Simulation summary

* otherwise pristine InP(001)-2×4 in the mixed-dimer model, reaction AsH2C(CH3)3(g) + CH3* → AsHC(CH3)3* + CH4(g) (exchange with a surface group; the molecule's H atom bonds to the surface group's C atom, and the rest of the molecule stays on the surface) at a surface In atom, P-H at a neighbouring site, 2.77 nm² periodic surface cell: transition-state theory on HSE06-D3(BJ)//r2SCAN+rVV10 (remark: not checked against measurements; a higher saddle may lie on the way; the barrier may be largely the molecule's release from another site) log10(k/s⁻¹) from the adsorbed state at 400 °C -0.6, log10(k/s⁻¹) from the adsorbed state at 550 °C 1.7, log10(k/s⁻¹) from the adsorbed state at 700 °C 3.4
* reaction of liquid water with SiH2(GeH3)-H (a cluster model of SiGe) that breaks the Si-H bond, direct mechanism in pure water, no adduct, 3 extra explicit H2O: r2SCAN-D4/SMD//B3LYP-D4 (remark: this method missed its lab check; the change with temperature is unreliable) log10 of the pseudo-first-order Eyring rate constant per bond in s⁻¹ at 80 °C in pure water -5.1, log10 of the pseudo-first-order Eyring rate constant per bond in s⁻¹ at 160 °C in pure water -3.3
* indium zinc oxide (amorphous, 2 In per 1 Zn), Zn atom (bonded to 4 O at 1.96 to 2.05 Å), pristine structure from quench run 2: r2SCAN (remark: such values missed their lab check; a learned potential made the glass) ⁶⁷Zn C_Q 9.0 MHz, EFG asymmetry parameter η 0.46
* amorphous InGaZnO4, O atom (bonded to 2 In and 1 Ga; 3.59 Å from the defect) at interstitial H (charge +1; as a hydroxyl; nearest metals In at 2.5 Å, In at 2.7 Å, Ga at 2.7 Å, Ga at 2.9 Å and In at 3.1 Å): r2SCAN (remark: such values missed their lab check; a learned potential made the glass) ¹⁷O quadrupolar coupling constant C_Q 5.55 MHz, EFG asymmetry parameter η 0.27
* free-standing HfO2 slab (parent phase: polar orthorhombic Pca21, orientation: (111), cation layers: 2), c-axis polarization, per 45 Å² cell: 1 extra F⁻ on the positive side, 1 F in place of O on the negative side: one-shot HSE06 on r2SCAN+rVV10 orbitals and geometries (remark: not checked against measurements; the k-mesh can miss a band edge) electron affinity from the bulk CBM at the positive polar surface 2.47 eV, electron affinity from the bulk CBM at the negative polar surface 1.84 eV
* V_O + 2 F near the a-HfO2/a-InGaZnO4 interface, z = 0.8 Å into amorphous InGaZnO4, with z = 0 at interface 1: HISS (remark: one site in one model; a nearby site is lower; a lower state of another sort isn't counted; includes a wider rearrangement of the stack; a lower structure may be missing; not checked against measurements) ΔE_pass relative to F2 molecules, EF at mid-gap of a-InGaZnO4 (negative = exothermic) -4.56 eV, passivation reaction energy ΔE (reactants 2 HF, product H2, negative if exothermic), EF at amorphous InGaZnO4 midgap 1.52 eV
* gas-phase dissociation ZnCl(OEt)⁺ → ZnCl + OEt⁺ (rearranged): ωB97M-V//ωB97X-D3(BJ) (remark: not checked against measurements) reaction energy for dissociation at 0 K 0.25 eV
* bare (001) surface of C54-TiSi2, surface Si atom (bonded to 2 Si and 4 Ti, and to O and Mo of the adsorbate; 0.2 Å below the adsorbate-free surface's top heavy atom) beside reacted MoO2Cl2 (split into ClMoO2 (on Si and Ti) and Cl (on Ti)), surface concentration Γ = 0.64 nm⁻²: r2SCAN ΔSCF on r2SCAN+rVV10 geometries (remark: its lab check passed, but had no case like this; the thin slab distorts; the surface is metastable, as it has a lower form; other products may be lower) binding energy of the Si 2p3/2 photoemission line (zero at the Fermi level, calibrated using one measured line) 99.58 eV, Si 2p3/2 binding energy shift relative to the substrate peak 0.61 eV, ΔBE_initial(Si 2p3/2) vs. substrate peak 0.44 eV, final-state relaxation term in BE(Si 2p3/2) − BE(substrate Si 2p3/2) 0.17 eV
* a-Si:H with 10 at.% H (H12Si108 model), reaction Si-Si + NH3 → Si-NH2 + H-Si of one molecule with one Si-Si bond, at one 2.37 Å bond picked as typical, with the attacked Si bonded to 4 Si, and the leaving Si to 4 Si at angles of 90°, 96° and 116° to the bond, at the transition state: r2SCAN+rVV10 (remark: a learned potential made the glass; the highest of 2 saddles) imaginary-mode wavenumber with the rest of the host held rigid 201 cm-1, d(Si_attacked–Si_leaving) 3.07 Å, distance of the molecule's nitrogen atom from the attacked silicon atom 1.90 Å, N(molecule)–H(transferred) distance 1.03 Å, Si···H distance (leaving atom to transferred atom) 2.97 Å
* Sr single atom on pristine 1T-phase PtS2 monolayer, free-standing: rev-vdW-DF2 on r2SCAN+rVV10 geometries (remark: the same calculation in r2SCAN+rVV10 missed its lab check) binding energy at the most stable site, relative to the free atom (positive = bound) 2.65 eV, ETS (through-sheet penetration, free atom = 0) 1.02 eV
* MeCp adsorbed on Ir(211): rev-vdW-DF2 (remark: this method missed its lab check) reaction energy of formation from gaseous CH4 and gaseous H2 3.53 eV
* Al2O3 on the As-terminated (001) face of In0.5Ga0.5As, Ga atom (bonded to 3 As at 2.57 to 2.81 Å; 2.7 Å from the defect's centre; 2.4 Å into the In0.5Ga0.5As from the interface) at O on As's site with added H (charge 0; 4.4 Å into the In0.5Ga0.5As from the interface) in a stack: HSE06 (remark: one small model of the interface; the alloy is an ordered stand-in) ground-state intrinsic atomic orbital (IAO) charge on the gallium atom -0.12 e
* molybdenum [Im-3m], substitutional Pb atom: r2SCAN point-defect relaxation volume from a 216-site supercell calculation 6.6 Å³, minimum interatomic distance between the defect atom and Mo 2.82 Å, Bader charge of the Pb defect atom -0.39 e
* layered hexagonal (held flat) AlN with Ca on 4.17% of the cation sites and Si on 4.17% of the cation sites, stress-free, one quasi-random Al44Ca2Si2N48 cell: HSE06 on r2SCAN+rVV10 geometries (remark: not checked against measurements) energy difference from the wurtzite phase, E − E_wurtzite 240.8 meV per formula unit
* methylated amorphous SiO2 (a model of SiOCH), with 2.8 Si-CH3 and 1.4 OH per nm², reaction [C8H17O3P]H* + RuO4 → [C8H17O3P]ORuO2(OH)* at a full inhibitor layer of octylphosphonic acid (bound by OctPO3H2 + OH* → PC8H18O3* + H2O; 0.7 per nm²), 1.45 nm² cell: ωB97M-V//r2SCAN+rVV10 (remark: not checked against measurements; one patch of a glass that a learned potential made; the slab may have a lower form) reaction energy with the products still adsorbed, referenced to the separated reactants -2.71 eV
* single Ne atom on freestanding graphene with a pore formed by removing one C₆ ring and replacing the 6 edge atoms with N: HSE06-D3(BJ) on r2SCAN+rVV10 geometries (remark: r2SCAN+rVV10 missed its lab check on the few such cases measured) physisorption energy (negative if bound) -0.048 eV
* gas-phase oxidative addition Ru(Me-amd)2(CO) + HCl → RuH(Me-amd)2Cl(CO), Me-amd: N,N'-dimethylacetamidinate: ωB97M-V//ωB97X-D3(BJ) (remark: this method missed its lab check on transition metals' reaction enthalpies; a species has a lower, rearranged form) enthalpy of reaction at 298 K -65.6 kJ/mol, reaction Gibbs energy ΔrG at 100 °C and 1 bar 2.4 kJ/mol, reaction Gibbs energy ΔrG at 200 °C and 1 bar 19.1 kJ/mol, reaction Gibbs energy ΔrG at 300 °C and 1 bar 35.4 kJ/mol, reaction Gibbs energy ΔrG at 400 °C and 1 bar 51.4 kJ/mol
* aqueous protolysis reaction [Au(NH3)2(H2O)2]³⁺ ⇄ [Au(NH3)2(OH)(H2O)]²⁺ + H⁺: PBE0-D3(BJ)/SMD//B3LYP-D4 with no outer waters and a literature proton hydration energy (remark: the same calculation in ωB97M-V/SMD missed its lab check; the method's mean absolute error on like measurements is 4.1 log units) pKa value at 25 °C -10.9
* wet-etch step in which NH3 in water breaks the Ge-Si bond of the SiGe cluster model Ge(SiH3)(OH)2-SiH3, direct reaction in 1 M etchant without forming an adduct, 3 extra explicit solvent waters: ωB97M-V/SMD//B3LYP-D4 (remark: this method missed its lab check; the change with temperature is unreliable; ωB97M-V's barriers for Ge and SiGe are far above those from measured etch rates) free energy of activation ΔG_act (80 °C, max. rise from reactants or any prior minimum) 152.1 kJ/mol, log10 of the Eyring rate constant per bond (s⁻¹) at 80 °C and 1 M etchant -9.6
* an isolated pair of neutral Li and Re atoms, lowest electronic state found, relative to the separate atoms: scalar-relativistic ωB97M-V (remark: not checked against measurements) E_int at R = 0.4 Å 704.6 eV, E_int at R = 0.45 Å 505.1 eV, E_int at R = 0.5 Å 368.9 eV, E_int at R = 0.6 Å 207.4 eV
* OH-terminated amorphous Ta2O5 (4.7 OH nm⁻²), reaction Ru(EtCp)(dmpd) → Ru(EtCp)* + dmpd* (Ru(EtCp)(dmpd) = (2,4-dimethylpentadienyl)(ethylcyclopentadienyl)ruthenium), simulation cell cross-section 1.27 nm²: optB88-vdW//r2SCAN+rVV10 (remark: not checked against measurements; one patch of a glass that a learned potential made; the slab has a lower form) reaction energy with the products still adsorbed, referenced to the separated reactants 1.12 eV
* Pd5ZnP [P4/mmm], (001) top surface, current in that plane and perpendicular to [100], single crystal with fully diffuse surfaces: r2SCAN + a Boltzmann size-effect model (remark: not checked against measurements; its bulk resistivity comes from a calculation that missed its lab check) thin-film resistivity at 295 K and 5 nm thickness 25.7 uOhm cm, thin-film resistivity at 295 K and 10 nm thickness 19.7 uOhm cm, thin-film resistivity at 295 K and 20 nm thickness 16.3 uOhm cm
* 5-layer stack of WS2 in AbA CaC BcB CaC AbA stacking, registry given bottom first, anions in caps: LDA (remark: not checked against measurements) lattice constant (fixed at the monolayer value) 3.131 Å, change in electrostatic potential from the bottom vacuum to the top vacuum 0.0 mV, 2D polarization Pz (+z upward, normal to the layers) 0.000 pC/m
* SiHN(C(CH3)(NCH3))(CH3)* → SiN(C(CH3)(NCH3))(CH3)* + H* on the Ni/Si-terminated NiSi(111) surface: optB88-vdW//rev-vdW-DF2 (remark: the same calculation in rev-vdW-DF2 missed its lab check; the surface itself rearranges) forward activation barrier from the adsorbed reactant 0.13 eV